With r²SCAN+rVV10, we obtain for the reaction [C5H9O2]* + Ru(tmm)(CO)3 → [C5H9O2]Ru(tmm)(CO)2* + CO (Ru(tmm)(CO)3 = tricarbonyl(trimethylenemethane)ruthenium) at a full inhibitor layer of pivalic acid (bound by tBuCOOH + OH* → C5H9O2* + H2O; 2.8 per nm²), less one molecule per cell, on a-SiO2 slab with 4.1 surface OH per nm² (1.45 nm² cell) (remark: an unconfirmed saddle; one patch of a glass that a learned potential made; the slab has a lower form) a Bader charge of the reacting O atom at the transition state of -1.24 e, a Bader charge of the reacting Ru atom at the transition state of 0.87 e and a Bader charge of the reacting C atom at the transition state of 1.16 e.